DFT results

w-AlN, B at the Al position next to Sc at the Al position, charge +1, spin 1/2, about Cs symmetry, nucleus: N with 3 Al at 1.89 to 1.93 Å, with the most spin | r2SCAN on HSE06 geometries | ¹⁴N NQCC: 5.48 MHz | integrated spin magnetization in the atom's Voronoi volume: 0.785 electrons
BN (F-43m), Ni on B's site, charge +1, spin 1, about Cs symmetry, nucleus: N with 3 B at 1.55 to 1.56 Å and 1 Ni at 1.77 Å, 1.77 Å from the atom with the most spin | r2SCAN on HSE06 geometries | ¹⁴N NQCC: 2.53 MHz | integrated spin magnetization in the atom's Voronoi volume: 0.005 electrons